Within LAK on r²SCAN geometries, an In atom (bonded to 6 O; 3.52 Å from the defect) at an O vacancy holding two H (charge 0; as two H on metals; the missing O was bonded to 2 Ga and 1 Zn; nearest metals Ga at 1.9 Å, Zn at 2.1 Å, Ga at 2.5 Å, Ga at 3.1 Å and Zn at 3.4 Å) in amorphous InGaZnO$_4$ (a-InGaZnO$_4$) (remark: such values missed their lab check, which had only other elements; a learned potential made the glass) is found to have a ¹¹⁵In quadrupolar coupling constant C_Q of 214 MHz.
Within LAK on r²SCAN geometries, an In atom (bonded to 5 O; to 6 O without the defect; 2.15 Å from the defect) at an O vacancy (charge 0; the missing O was bonded to 3 In; nearest metals In at 1.7 Å, In at 2.0 Å, In at 2.1 Å, In at 3.7 Å and In at 3.7 Å) in amorphous indium gallium oxide with an atomic In:Ga ratio of 3:1 (remark: such values missed their lab check, which had only other elements; a learned potential made the glass; the structure isn't a minimum in HSE06; it may ionize in a larger cell) is found to have a ¹¹⁵In quadrupolar coupling constant C_Q of -154 MHz.